tetragonal AuAs$_2$P in I-42d, tetragonal, (110) facet
functional: r2SCAN+rVV10
γ$_{surf}$: 0.52 J m-2

Al4GeC2 in P-3m1
functional: r²SCAN
ρ: 3.19 g/cm^3
energy relative to the most stable decomposition products: 263 meV per atom
E$_{coh}$: 4.67 eV per atom
N(E$_F$): 0.15 per eV per atom

hexagonal Al$_2$Fe$_3$Y in P6/mmm, hexagonal
functional: r²SCAN
incompressibility: 109 GPa

cubic Mn$_3$V$_3$C in Fd-3m, cubic
functional: GGA-PBEsol
incompressibility: 261 GPa

orthorhombic SnP$_2$S$_7$ in Aea2, orthorhombic
functional: r2SCAN+rVV10
ρ: 2.66 g/cm^3
energy relative to the most stable decomposition products: 29 meV per atom
E$_{coh}$: 3.52 eV per atom

Ni5AlP in P4/mmm, (101) surface, no spin
functional: r²SCAN
γ$_{surf}$: 2.27 J m-2

HfV2C in P4/nmm
functional: r²SCAN
maximum local magnetic moment: 1.03 μB
J$_s$: 0.00 T
unsigned degree of spin polarisation at E$_F$: 0.00 %

monoclinic zirconium disulfide in P2$_1$/m, monoclinic, no spin
functional: r2SCAN+rVV10
ρ: 4.24 g/cm^3
E$_{coh}$: 5.83 eV per atom
experimental value: ZrS2 (P-3m1): density 3.82 g/cm³ (pycnometry), cohesive energy 5.98 eV per atom (heats of formation)